DFT results

compound; space group; functional; result
F3 H4 N1 Pb1; No. 161; HSE06 with spin-orbit coupling; "share of the conduction edge's spins on one axis in HSE06 50 %; spin splitting at the conduction edge in HSE06 274 meV; band gap with spin-orbit coupling in HSE06 4.44 eV; share of the valence edge's spins on one axis in HSE06 50 %; spin splitting at the valence edge in HSE06 12 meV; linear coefficient of the valence edge's spin splitting in HSE06 0.24 eV Å"
Bi2 I1 La1 Te4; No. 160; HSE06 with spin-orbit coupling; "share of the conduction edge's spins on one axis in HSE06 50 %; spin splitting at the conduction edge in HSE06 271 meV; band gap with spin-orbit coupling in HSE06 0.26 eV; share of the valence edge's spins on one axis in HSE06 50 %; spin splitting at the valence edge in HSE06 155 meV; linear coefficient of the valence edge's spin splitting in HSE06 1.91 eV Å"
Cs2 F1 Pb1 Sb1; No. 160; HSE06 with spin-orbit coupling; "share of the conduction edge's spins on one axis in HSE06 50 %; spin splitting at the conduction edge in HSE06 65 meV; band gap with spin-orbit coupling in HSE06 0.56 eV; spin splitting at the valence edge in HSE06 0.000 meV; linear coefficient of the valence edge's spin splitting in HSE06 0.00 eV Å; linear coefficient of the conduction edge's spin splitting in HSE06 2.11 eV Å"